Computed values

With HSE06, we obtain for hexagonal SrGaAsO (space group P63mc, No. 186) a calculated Eg (direct) of 2.15 eV.